Simulation summary

Crystal & Symmetry & System & Functional & Remark & Result \\
\hline
glassy Ga2O3 & - & O atom (bonded to 3 Ga; 3.16 Å from the defect) at an O vacancy holding two H (charge 0; as two H on metals; the missing O was bonded to 3 Ga; nearest metals Ga at 1.6 Å, Ga at 2.0 Å, Ga at 2.1 Å, Ga at 3.0 Å and Ga at 3.6 Å) & r2SCAN & such values missed their lab check; a learned potential made the glass & ¹⁷O QCC (C_Q) 5.53 MHz; η (EFG) 0.29 \\
Al2SbAs & P-4m2 & interstitial Au, an ordered alloy & DD-RSH-CAM & a lower state may be missing; spin-orbit coupling matters here, and is left out; less sure for a partly filled d or f shell; this method missed its lab check & (-/+) CTL above the VBM 1.14 eV; (-/+) CTL below the CBM 0.28 eV \\
periclase (magnesium monoxide) & - & substitutional Hf impurity at the Mg site (Hf_Mg), charge 0, spin 1, about C2h symmetry, nucleus: O with 5 Mg at 2.03 to 2.18 Å and 1 Hf at 2.21 Å, 2.21 Å from the atom with the most spin, mean of 2 alike & r²SCAN on HSE06 geometries & - & oxygen-17 quadrupole coupling constant (QCC) 0.44 MHz; site spin magnetisation (Voronoi-cell integration) 0.083 electrons \\
the reaction HI* → H* + I* on Rh(111) precovered with 1.9 (EtCp) per nm² & - & 1.57 nm² cell & harmonic transition-state theory on RPBE//rev-vdW-DF2 & any barrier to entering the layer is left out; the saddle is mainly another motion than the bond's breaking & log10 of the reactive sticking probability at 300 °C, assuming no blocking by the layer -4.6 \\
non-crystalline In-Zn oxide of metal composition In:Zn = 2:1 & - & In atom (bonded to 5 O at 2.02 to 2.22 Å), undefected host, quenched structure no. 4 & r2SCAN & such values missed their lab check, which had only other elements; a learned potential made the glass & C_Q(¹¹⁵In) -214 MHz; η (EFG) 0.72 \\
antiparallel bilayer of MgCl2 on GaS midway between AbbA BaC and AbbA CbA stacking & - & site order bottom to top, uppercase = anion, coherently strained layers & HSE06-D3(BJ) on r²SCAN+rVV10 geometries & not checked against measurements & electrostatic potential jump from the vacuum below to the vacuum above 72.5 mV \\
Si–Si scission by aqueous HF/H3O⁺ in SiH(SiH3)(OH)-SiH3 (Si cluster model) & - & 3 additional explicit water molecules, 1 M preassociated etchant, associative pathway & PBE0-D3(BJ)/SMD//B3LYP-D4 & this method missed its lab check; in ωB97M-V/SMD it lies below a neighboring minimum, so is no barrier from that side & ΔG of TS2 vs. separated reactants (H transfer, 25 °C) 61.6 kJ mol⁻¹ \\
ordered Hf0.5Zr0.5O2 & No. 7 & substitutional Ti impurity at the Hf site adjacent to a substitutional Y impurity at the Zr site (Ti_Hf–Y_Zr), polar orthorhombic phase, Hf and Zr in alternate (001) planes, charge 0, spin 1/2, about C1 symmetry, nucleus: Zr with 7 O at 1.98 to 2.29 Å, 3.15 Å from the atom with the most spin & PBEsol on HSE06 geometries & a lower, rearranged state exists & site spin magnetisation (Voronoi-cell integration) -0.004 electrons \\
interstitial H in amorphous In-Sn-Zn oxide (In:Sn:Zn = 1:1:1) & - & charge +1, as a hydroxyl whose O is bonded to Zn at 2.04 Å, Sn at 2.29 Å, Sn at 2.32 Å, with the next O 1.96 Å from H & r2SCAN & a learned potential made the glass; this method's wavenumbers just missed their lab check & harmonic ν(O-H) 3447 cm⁻¹; oxygen–hydrogen bond length 0.982 Å; q_Bader(H) 0.61 e \\
c-elemental silicon & - & substitutional C adjacent to substitutional Te (C_Si–Te_Si), net spin moment: 1 μB for charge +1, 0 μB for charge 0 & DD-r²SCAN & such values missed their lab check & vertical emission energy for radiative capture of an electron by the defect in charge state +1 0.51 eV; vertical photoionization energy for electron emission from charge state 0 0.74 eV; E_em^vert (h⁺ capture, initial q = 0) 0.41 eV; E_opt (vertical), hole photoionization to the valence band from charge +1 0.64 eV \\
interstitial H near the polar-face SiO2/4H-SiC interfaces, model 3 & - & 2.4 Å from interface 2 on the amorphous SiO2 side, C face (000-1) of 4H-SiC, q = +1: 1 O bonds, q = -1: 1 O bonds & HSE06 & one site in one model; its rebonding leaves an atom further out short of a bond; involves a charge that breaks a bond of the interface's own; the H stays a proton, with its electrons on the stack's own atoms; this method missed its lab check & C-13 A_iso for the atom with the most unpaired spin in the 0 charge state 105.4 MHz \\
clean Au(100) surface after uptake of 0.7 H atoms/nm² & - & reaction 1/2 H2(g) → H(surface), surface unit cell of 1.34 nm² & RPBE//r²SCAN+rVV10 & r2SCAN+rVV10 missed its lab check & average reaction energy from zero to this coverage 0.27 eV \\
polar orthorhombic (Pca21) Hf0.25Zr0.75O2 with Mg on 6.25% of the cation sites and compensating vacancies on 3.12% of the O sites & - & stress-free, one quasi-random Zr23Hf7Mg2O62 cell & LDA & - & average low-frequency dielectric constant at constant strain 24.7; κ along the long axis a (static, fixed strain) 20.5; strain-clamped static dielectric constant ε_bb 25.1; ε_c at fixed strain (static, polar axis) 28.4 \\
ordered Mg0.25Zn0.75Se & No. 215 & substitutional C impurity at the Zn site (C_Zn), ordered phase of the alloy & DD-RSH-CAM & - & E_ZPL (electron capture, initial charge +2) 2.05 eV; relaxation energy E_rel (electron capture, initial charge +2) 0.83 eV; average phonon energy for electron capture in charge state +2 21 meV; lower bound on the electron–phonon coupling strength (Huang–Rhys S) for electron capture at defect charge +2 39.1; classical energy barrier to non-radiative electron capture by the defect in charge state +2 0.44 eV; emission maximum assuming radiative electron capture by a center of charge +2 1.22 eV \\
reaction of the F⁻ anion with Si(OH)2F–OSi(OH)3 (model compound for SiO2) that cleaves the Si–O linkage in water & - & no further explicit solvent waters, etchant at 1 M, associative pathway & LC-ωPBE-D3(BJ)/SMD//B3LYP-D4 & this method missed its lab check; with so few waters the separated reactants lie too high, so the etchant seems too reactive & free energy of the pre-reaction complex with respect to the isolated reactants at 25 °C -65.4 kJ mol⁻¹; Gibbs free energy of the first transition state (Si-F bond formation) relative to the separated reactants at 25 °C -50.9 kJ mol⁻¹; free energy of the adduct intermediate relative to the isolated reactants at 25 °C -73.6 kJ mol⁻¹; G(TS2) − G(separated reactants) for Si–O bond breaking with H transfer at 25 °C -1.4 kJ mol⁻¹; free energy of the product complex with respect to the isolated reactants at 25 °C -41.1 kJ mol⁻¹ \\
polar orthorhombic hafnium(IV) oxide & No. 29 & substitutional F impurity at the O site adjacent to a substitutional Ti impurity at the Hf site (F_O–Ti_Hf), charge 0, spin 1/2, on the O site with 3 Hf at a mean 2.10 Å, about C1 symmetry, nucleus: O with 1 Ti at 2.10 Å and 3 Hf at 2.12 to 2.23 Å, 2.1 Å from the atom with the most spin & PBEsol on HSE06 geometries & the electron may be partly the host's own & ¹⁷O Fermi contact term 3.41 MHz; anisotropic ¹⁷O hyperfine coupling constant b (A∥ = a + 2b) -2.30 MHz; oxygen-17 quadrupole coupling constant (QCC) -0.89 MHz; site spin magnetisation (Voronoi-cell integration) 0.019 electrons \\
baddeleyite (zirconium(IV) oxide) & - & substitutional Sb impurity at the Zr site (Sb_Zr), net spin moment: 0 μB for charge +1, 1 μB for charge 0 & HSE06 & one charge is never the lowest (negative U); the host also self-traps holes; such values missed their lab check & spectral width of the emission at T = 0 K (h⁺ capture, initial q = 0) 0.57 eV \\
amorphous InGaZnO4 of low density (4.75 g/cm³) & - & In atom (neighbours O at 2.02, 2.11, 2.16 and 2.30 Å; H at 2.37 Å; nearest metal Zn at 2.80 Å; 2.32 Å from the defect) at an O vacancy holding one H (charge 0; as H on metal; the missing O was bonded to 3 In; nearest metals In at 2.2 Å, In at 2.3 Å, In at 2.4 Å, Zn at 3.2 Å and In at 3.7 Å) & HSE06 on r²SCAN geometries & a learned potential made the glass; it may ionize in a larger cell; this form is never the stable one in HSE06 & N_s↑ − N_s↓ in the atom's PAW sphere 0.021 electrons; p component of the local spin magnetization in the PAW sphere 0.024 electrons; d-orbital spin population in the atom's PAW sphere 0.017 electrons \\
interstitial oxygen near the interface between Al2O3 and Si(001) & - & 5.2 Å into the amorphous Al2O3 from interface 2, the lower (001) face of Si against Al2O3, bonded to 2 Al + 1 O at charge 0, bonded to 3 Al at charge -2, Fermi level at the VBM of Si, against O2 molecules & HSE06 & one site in one model; not checked against measurements & defect formation energy E_f for q = 0 0.36 eV \\
Ir(111) surface with a 1/4 ML (2×2) oxygen overlayer in fcc hollow sites & - & surface O atom (bonded to Ir, and to Ti of the adsorbate; 0.8 Å above the adsorbate-free surface's top heavy atom) beside intact adsorbed TiI4, θ = 0.98 nm⁻² & r²SCAN on r²SCAN+rVV10 geometries & at best metastable, as a reacted form is lower; a bond of the surface opens & ground-state QTAIM charge of O -0.90 e; atoms-in-molecules (AIM) charge on O with the core vacancy present and its charge counted -0.65 e \\
α-quartz SiO2(10-10) with 7.6 vicinal silanols per nm² & - & etch step (*O)2Si(OH)2 + H2O(g) + H2O(g) → (*O)Si(OH)3 + *OH + H2O(g) (H2O breaking the Si-O back bond, with a second H2O as the proton's relay; once the site has reacted with 1 H2O), 1.31 nm² cell & HSE06-D3(BJ)//r²SCAN+rVV10 & not checked against measurements & combined adsorption energy E_ads of both molecules in the pre-reaction complex (negative if favourable) -1.32 eV; energy of the separated products relative to the separated reactants 0.30 eV; net energy change from separated reactants to separated products at the best site located -0.28 eV; adsorbed product complex energy with respect to the isolated reactants -0.15 eV \\
a shorted capacitor of wurtzite Al0.67Sc0.33N (0001) between Mo(110) electrodes & - & 8 cation planes thick, ordered alloy with zigzag chains of the rarer cation, bcc Mo strained to fit the film, single domain, with Y in place of all the outermost cations at its top interface, polarized away from the top interface & r²SCAN+rVV10 & not checked against measurements; carriers spilled into the film in r2SCAN+rVV10, so barriers and fields reflect a pinned band edge, not the interface & ratio of the out-of-plane polarization in the middle of the film to that of the bulk 108 % \\
reaction Ti(CH3)Cl3* → Ti(CH2)Cl3* + H* on Al-terminated γ-TiAl(110) precovered with 8.8 Cl per nm² & - & 1.37 nm² surface supercell & harmonic transition-state theory on rev-vdW-DF2 & this method missed its lab check on clean surfaces' barriers; the surface itself rearranges; the layer rearranges into a lower form than its reference; an adsorbed state may be short-lived; the layer has a lower arrangement that the search missed; counts from the reactant's rearranged layer; the search may have missed a lower arrangement of the layer; may include a further rebuilding of the surface; the layer is metastable; may be too fast, as any rise to the separated fragments isn't counted & log10 k_fwd (s⁻¹) at 200 °C -0.2; log10 k_fwd (s⁻¹) at 300 °C 1.9; log10 k_fwd (s⁻¹) at 400 °C 3.4 \\
a-InGaZnO (In:Ga:Zn = 3:1:1) & - & O atom (neighbours In at 2.15 Å (which has 6 O), In at 2.15 Å (5 O), In at 2.21 Å (6 O), In at 2.38 Å (4 O); 3.65 Å from the defect) at an O vacancy holding one H (charge 0; as H on metal; the missing O was bonded to 2 In and 2 Zn; nearest metals Zn at 1.9 Å, In at 2.3 Å, In at 2.3 Å, Zn at 2.5 Å and Zn at 3.1 Å) & HSE06 on r²SCAN geometries & not checked against measurements; a learned potential made the glass; it may ionize in a larger cell; this form is never the stable one in HSE06 & contact hyperfine parameter for O-17 -50.6 MHz; smallest-magnitude principal value of the ¹⁷O hyperfine tensor -45.2 MHz; oxygen-17 principal hyperfine parameter A of intermediate magnitude -45.3 MHz; largest-magnitude ¹⁷O A-tensor principal component -61.2 MHz \\